transition-state theory on optB88-vdW//r2SCAN+rVV10 gives RuO4 adsorbed on a full inhibitor layer of methanesulfonic acid (bound by MeSO3H + OH* → CH3SO3* + H2O; 0.7 per nm²) on methylated amorphous SiO2 with 2.8 × 10¹⁴ Si-CH3/cm² and 1.4 × 10¹⁴ OH/cm² (SiOCH model) (1.45 nm² supercell) (remark: not checked against measurements; one patch of a glass that a learned potential made; the slab may have a lower form; with estimated vibrations) a Arrhenius activation energy of molecular desorption (250 °C) of 0.50 eV, a log10 of the rate constant of molecular desorption in s⁻¹ (150 °C) of 9.5, a log10 of the rate constant of molecular desorption in s⁻¹ (250 °C) of 10.6 and a log10 of the rate constant of molecular desorption in s⁻¹ (350 °C) of 11.4. DFT (r2SCAN) predicts that an O atom (bonded to 2 In and 1 Ga; 2.87 Å from the defect) at an O vacancy (charge +2; the missing O was bonded to 2 In and 2 Zn; nearest metals In at 2.2 Å, Zn at 2.3 Å, Zn at 2.4 Å, In at 2.5 Å and In at 3.4 Å) in amorphous InGaZnO_x (In/Ga/Zn molar ratio 4/2/3) (remark: such values missed their lab check; a learned potential made the glass) has a quadrupole coupling C_Q of ¹⁷O of 5.55 MHz and a field-gradient asymmetry η of 0.28.